Calculated properties

## BaSb2O6 in P-31m
hybrid DFT (HSE06) results
n-type Fermi surface complexity factor N_v*K* from HSE06: 1
m_e* (HSE06, lightest direction): 0.39 m_e
largest principal electron effective mass (HSE06): 0.59 m_e
minimum vertical separation between the two lowest conduction bands near the CBM (HSE06): 2.87 eV
assured electron complexity factor (HSE06): 1
assured HSE06 electron DOS effective mass: 0.44 m_e

## hexagonal YPdTl intermetallic in P-62m, hexagonal, hydrogen at an interstitial site (H(i))
DFT (r2SCAN) results
binding energy E_b of one inserted H atom: 0.44 eV
relaxation volume of one H interstitial: 3.4 Å3
change in total cell magnetisation on addition of one hydrogen atom: 0.00 μB

## (10-2) monoclinic BaTeO4 surface in P21/c, monoclinic
DFT (r2SCAN) results
surface formation energy: 0.60 J/m^2

## Be2SnSiP4 in I-4, interstitial Cu
the study of a defect (r2SCAN, against HSE06's band edges) results
defect formation energy at mid-gap under the most favorable growth conditions: 1.51 eV
ΔE_f of the interstitial (E_F at mid-gap, μ of the pure element): 1.51 eV

## triclinic Zr3SnO8 (zirconium tin oxide) in P-1, triclinic, (-112) face
DFT (r2SCAN) results
ionization energy: 6.79 eV

## Ba5Sr4Ca4 in I4/m
r2SCAN+rVV10 results
remark: the magnetic order is undecided
total magnetic moment per atom: 0.07 Bohr magnetons per atom

## tetragonal Zn2SiS4 in I-42m, tetragonal
the study of doping limits (r2SCAN, against HSE06's band edges) results
n-type doping limit below the conduction band minimum: 1.21 eV
lowest Fermi level attainable by p-type doping, referenced to the VBM: 0.69 eV
larger of the n-type and p-type doping limits: 1.21 eV

## trigonal Ti3N2H in P-3m1, trigonal
DFT (r2SCAN) results
enthalpy of formation: -1.45 eV per atom